Calculated properties

## Sr9Ge2S8 [P2], (20-1) surface
r²SCAN results
E_surf: 0.4 J/m²

## CsNO3 [Pnma], (001) surface
r2SCAN+rVV10 results
E_surf: 0.2 J/m²

## ordered BeSn0.5Si0.5As2 [No. 82], (114) face
r²SCAN results
remark: may be polar
E_surf: 1.0 J/m²

## AcCo2Al9 [P6/mmm], (11-20) surface, no spin
r²SCAN results
E_surf: 1.5 J/m²

## GdAl [No. 57], (110) face
r²SCAN results
E_surf: 1.2 J/m²

## Pa3BrO8 [No. 12], (20-3) face
r2SCAN+rVV10 results
E_surf: 0.7 J/m²

## Ba4As2Te [I-42d], (321) surface
r2SCAN+rVV10 results
E_surf: 0.6 J/m²

## AgAu2TaTe4 [P-42m], (100) surface
r2SCAN+rVV10 results
E_surf: 0.4 J/m²

## Ta3WNi2 [No. 42], (012) face, non-spin-polarized
r²SCAN results
E_surf: 3.1 J/m²

## Ca7La4Ge6 [C2/m], (001) surface
r²SCAN results
E_surf: 0.7 J/m²

## Be4TeSe3 [R3m], (11-20) surface
r2SCAN+rVV10 results
E_surf: 0.6 J/m²

## Sr3Ir2O9 [No. 167], (11-20) face
r²SCAN results
E_surf: 0.7 J/m²